Calculated properties

At the r2SCAN+rVV10 level, monoclinic LiCdI3 (C2/m) shows a hole effective mass (harmonic mean over directions) of 0.816 m_0. According to MS-PBEl, monoclinic Ge2H12B2N2 (P21/c) (remark: doubtful) has a hole effective mass (harmonic mean over directions) of 2.461 m_0. According to PBEsol, cubic Ba6TiO8 (Fm-3m) has a hole effective mass (harmonic mean over directions) of 0.985 m_0, a polycrystalline shear modulus in the Voigt-Reuss-Hill approximation of 43.27 GPa, an E_Hill of 110.9 GPa, an elastic tensor component C12 of 52.88 GPa and an elastic tensor component C44 of 40.63 GPa. At the SCAN level, tetragonal CsRb2AsO4 (I-42m) (remark: doubtful) shows a hole effective mass (harmonic mean over directions) of 4.502 m_0. According to TASK, orthorhombic YGa3Al2N6 (C222) (remark: doubtful) has a hole effective mass (harmonic mean over directions) of 2.030 m_0. According to r2SCAN+rVV10, trigonal HfZrSiO6 (P3m1) (remark: doubtful) has a hole effective mass (harmonic mean over directions) of 1.410 m_0. At the rVV10 level, triclinic C18H4F4N4S4 (P-1) shows a hole effective mass (harmonic mean over directions) of 2.744 m_0. According to r2SCAN, rhombohedral ZnHfS3 (R-3) (external pressure of 6 GPa) has a hole effective mass (harmonic mean over directions) of 0.572 m_0. At the rev-vdW-DF2 level, rhombohedral PAt3 (R-3) shows a hole effective mass (harmonic mean over directions) of 0.680 m_0. According to optB88-vdW, tetragonal MgZnHg2Te4 (I-42m) has a hole effective mass (harmonic mean over directions) of 0.094 m_0, a polycrystalline shear modulus in the Voigt-Reuss-Hill approximation of 12.74 GPa, an E_Hill of 34.80 GPa, an elastic tensor component C11 of 54.19 GPa and an elastic tensor component C12 of 39.36 GPa. According to LDA, tetragonal MgNa2SnS4 (I-4) has a hole effective mass (harmonic mean over directions) of 0.668 m_0. At the BEEF-vdW level, trigonal PbBeZn2Te4 (P3m1) shows a hole effective mass (harmonic mean over directions) of 0.347 m_0 and a 50th-percentile optical transition energy of 3.663 eV. Experiment gives unstrained CdIn2S4 (Fd-3m) a hole mass of 0.3 m_e. At the rSCAN level, rhombohedral CdIn2S4 (cadmium indium sulfide) (R-3m) (in the CdBi2S4 lattice) shows a hole effective mass (harmonic mean over directions) of 1.298 m_0. At the LDA level, tetragonal BaCaMo2O8 (I-4) (remark: doubtful) shows a hole effective mass (harmonic mean over directions) of 2.491 m_0. According to r2SCAN, modified spinel magnesium orthosilicate (under biaxial strain of +1.2% in the (001) plane) (remark: doubtful) has a hole effective mass (harmonic mean over directions) of 2.314 m_0. At the mTASK level, monoclinic benzene (C6H6) (P21/c) (+3% biaxial strain in the (001) plane) (remark: doubtful) shows a hole effective mass (harmonic mean over directions) of 3.788 m_0. According to PBEsol, trigonal Mg2HgCdSe4 (P31m) has a hole effective mass (harmonic mean over directions) of 0.248 m_0 and a ΔE vs. P3m1 order of 0.392 meV atom⁻¹. According to TASK, monoclinic ZnSiPSb (Cc) has a hole effective mass (harmonic mean over directions) of 0.214 m_0. At the HISS level, triclinic C8H16N2O8S2 (P-1) (uniaxially strained by -1% along [001]) (remark: doubtful) shows a hole effective mass (harmonic mean over directions) of 8.258 m_0. According to PBEsol, rhombohedral Rb2KCu3Sb2 (R-3m) has a hole effective mass (harmonic mean over directions) of 0.712 m_0. According to r2SCAN+rVV10, orthorhombic SnAsSe (Pnna) has a hole effective mass (harmonic mean over directions) of 0.543 m_0. According to GLLB-SC, monoclinic MgZn5STe3Se2 (Pm) has a hole effective mass (harmonic mean over directions) of 0.293 m_0. At the rVV10 level, triclinic C23H12F3NO6Te4 (P-1) shows a hole effective mass (harmonic mean over directions) of 1.812 m_0, a polycrystalline shear modulus in the Voigt-Reuss-Hill approximation of 4.06 GPa, an E_Hill of 10.92 GPa and a νH of 0.345. According to WC, rhombohedral lanthanum gallate (R-3c) ([0001], [1-100] shear strain component = +5.4%) has a hole effective mass (harmonic mean over directions) of 1.250 m_0.